Simulation summary

With DD-PBE0 on HSE06 geometries, we obtain for the Ga_Si–Al_Si complex in Si-I (charge -1, spin 1/2, about C3v symmetry, nucleus: Si with 4 Si at 2.35 to 2.36 Å, 5.83 Å from the atom with the most spin, mean of 3 alike) a net spin within the atom's Voronoi cell of 0.014 electrons.

Calculations on a vacancy of C next to a vacancy of Si in 4H-SiC [P63mc] (4H polytype, charge +1, spin 3/2, on the hexagonal site of C and the hexagonal site of Si, about C3v symmetry, nucleus: Si with 4 C at 1.88 to 1.89 Å, 4.61 Å from the atom with the most spin, mean of 3 alike) with HSE (remark: a state with opposed spins is lower; not HSE06's ground state) yield a net spin within the atom's Voronoi cell of 0.006 electrons, a Ns↑ − Ns↓ in the atom's PAW sphere of 0.001 electrons, a local p-channel spin population (PAW-sphere projection) of 0.003 electrons and an atomic d spin population ρd (PAW sphere) of 0.001 electrons.

Calculations on V_N in β-Si3N4 (charge -2, spin 1/2, on the N site with 3 Si at a mean 1.74 Å, about Cs symmetry, nucleus: Si with 4 N at 1.70 to 1.75 Å, 3.23 Å from the atom with the most spin) with HSE yield a net spin within the atom's Voronoi cell of 0.018 electrons, a Ns↑ − Ns↓ in the atom's PAW sphere of 0.007 electrons, a local p-channel spin population (PAW-sphere projection) of 0.008 electrons and an atomic d spin population ρd (PAW sphere) of 0.002 electrons.

With r2SCAN on HSE06 geometries, we obtain for In_Hf in monoclinic HfO2 [P21/c] (charge +1, spin 1, about C1 symmetry, nucleus: In with 7 O at 2.08 to 2.50 Å, part of the defect, 2.21 Å from the atom with the most spin) (remark: a lower, rearranged state exists) a net spin within the atom's Voronoi cell of -0.003 electrons.

Calculations on the O_i–Hf_Si complex in alpha-quartz SiO2 [P3221] (charge -1, spin 1/2, about C1 symmetry, nucleus: Si with 4 O at 1.59 to 1.63 Å, 2.96 Å from the atom with the most spin) with PBEsol on HSE06 geometries yield a net spin within the atom's Voronoi cell of 0.000 electrons.